{"formula": "LiI", "sg": "Fm-3m", "xc": "r²SCAN+D4", "enthalpy of formation [eV/atom]": -1.4, "experiment": "formation enthalpy = -271 kJ/mol (cubic)"}
{"formula": "Ba2AuP", "sg": "Fm-3m", "xc": "r²SCAN+rVV10", "enthalpy of formation [eV/atom]": -1.1}
{"formula": "ordered Sn0.5Ge0.5SbTe", "sg": "P3m1", "xc": "r²SCAN+rVV10", "enthalpy of formation [eV/atom]": -0.1}
{"formula": "Li3AuZnGaAs3", "sg": "C222_1", "xc": "DFT-r2SCAN", "enthalpy of formation [eV/atom]": -0.5}
{"formula": "Zn2Mn2GeO8", "sg": "C2/m", "xc": "DFT-r2SCAN", "enthalpy of formation [eV/atom]": -1.8}
{"formula": "Ga4Al4P6S3", "sg": "Cmc21", "xc": "r²SCANh", "enthalpy of formation [eV/atom]": -0.8}
{"formula": "BaMgO2", "sg": "P3_121", "xc": "DFT-r2SCAN", "enthalpy of formation [eV/atom]": -2.8}
{"formula": "silver metasilicate", "sg": "P2_1/c", "xc": "DFT-r2SCAN", "enthalpy of formation [eV/atom]": -1.6}
{"formula": "thallium bismuth telluride", "sg": "Fd-3m", "xc": "r²SCAN+rVV10", "enthalpy of formation [eV/atom]": -0.3}
{"formula": "ordered In0.5Al1.5S3", "sg": "I4_1/amd", "xc": "DFT-HSE06", "enthalpy of formation [eV/atom]": -1.1}
{"formula": "TlTaW2Te6", "sg": "P-62m", "xc": "r²SCAN+rVV10", "enthalpy of formation [eV/atom]": -0.2}
{"formula": "K2TaAsO6", "sg": "Fm-3m", "xc": "DFT-r2SCAN", "enthalpy of formation [eV/atom]": -2.2}
{"formula": "Sr4Bi2Te", "sg": "I-42d", "xc": "DFT-r2SCAN", "enthalpy of formation [eV/atom]": -1.4}
{"formula": "Sb2O3F3", "sg": "R32", "xc": "r²SCAN+rVV10", "enthalpy of formation [eV/atom]": -1.7}
{"formula": "TmBiO3", "sg": "C2/c", "xc": "DFT-HSE06", "enthalpy of formation [eV/atom]": -2.4}
{"formula": "Sc3AsSe", "sg": "P2_1/m", "xc": "DFT-r2SCAN", "enthalpy of formation [eV/atom]": -1.3}
{"formula": "LaInS2", "sg": "R-3m", "xc": "r²SCAN+rVV10", "enthalpy of formation [eV/atom]": -1.6}
{"formula": "ordered HfTe0.75Se1.25", "sg": "Pm", "xc": "DFT-r2SCAN", "enthalpy of formation [eV/atom]": -1.4}
{"formula": "Li2Be5P4", "sg": "P-42m", "xc": "r²SCAN+rVV10", "enthalpy of formation [eV/atom]": -0.4}
{"formula": "MgVRu2", "sg": "Fm-3m", "xc": "DFT-r2SCAN", "enthalpy of formation [eV/atom]": -0.2}
{"formula": "Be2GaC", "sg": "R-3m", "xc": "DFT-r2SCAN", "enthalpy of formation [eV/atom]": -0.2}
{"formula": "Mg6GaO8", "sg": "Fm-3m", "xc": "DFT-r2SCAN", "enthalpy of formation [eV/atom]": -2.7}
{"formula": "NdNiGe2", "sg": "Cmcm", "xc": "DFT-r2SCAN", "enthalpy of formation [eV/atom]": -0.8}
{"formula": "strontium lutetium oxide", "sg": "Cmcm", "xc": "DFT-r2SCAN", "enthalpy of formation [eV/atom]": -3.6}